Formula; Space group; Case; Method; Remark; Local p-channel spin population (PAW-sphere projection) [electrons]
α-quartz SiO2; P3221; P on Si's site next to interstitial H, charge +1, spin 1/2, about C1 symmetry, nucleus: O with 1 P at 1.51 Å and 1 Si at 1.65 Å, 1.51 Å from the atom with the most spin; HSE06; this charge is never the stable one; 0.082